Simulation summary

When LaCo12 (#139) is calculated with PET-OMat-S (machine-learned potential), the C44 is 56.05 GPa, the ν_H is 0.307, the polycrystalline longitudinal sound velocity is 5.111 km/s, the polycrystalline shear wave velocity is 2.697 km/s and the θ_D from the mean sound velocity is 385.9 K.
When Bi4GeSe3 (#13) is calculated with DFT-r2SCAN, the density ρ is 8.524 g/cm³, the average nearest-neighbor distance is 2.943 Å, the a-axis lattice constant is 7.446 Å, the lattice constant b is 8.116 Å, the unit-cell edge length c is 7.684 Å and the lattice parameter β (conventional cell) is 106.0 deg.